First-principles data

At the r2SCAN+U+rVV10 level, Tl$_{3}$FeCl$_{5}$ in I422 shows an energy above the convex hull of 27 meV/atom, a crystal density of 5.69 g/cm3 and an E$_{form}$ (SOC) of -1.110 eV atom⁻¹.
At the DFT-r2SCAN level, Gd4Zr3O12 in P1 shows an energy above the convex hull of 10 meV/atom, a cohesion energy of 7.30 eV atom⁻¹ and a crystal density of 7.10 g/cm3.